Calculated properties

Task: estimate the r²SCAN result for an interstitial H defect in the near-interface region of a SiO2/4H-SiC(1-100) stack (2.0 Å into the 4H-SiC from interface 1, bonded to 1 C + 1 Si at charge +1, bonded to 1 C at charge -1) (remark: one site in one model; shallow levels aren't counted).
Answer: stable charge with the Fermi level at the VBM of 4H-SiC 1 e and stable charge with the Fermi level at the CBM of 4H-SiC -1 e

Q: What does HISS give for an O vacancy near the interface of Al2O3 on 4H-SiC(0001) (1.8 Å into the amorphous Al2O3 from interface 2, the C face, (000-1), of 4H-SiC against Al2O3, at a site bonded to 3 Al) (remark: one site in one model; shallow levels aren't counted; includes a wider rearrangement of the stack; a lower structure may be missing)?
A: The stable charge with the Fermi level at the VBM of 4H-SiC is 2 e and the stable charge with the Fermi level at the CBM of 4H-SiC is -2 e.